Simulation summary

Compound & Symmetry & Theory & Bulk modulus [GPa] \\
\hline
Hf₂Ir₅Mn & Amm2, No. 38 & PET-OMat-S (machine-learned potential) & 222 \\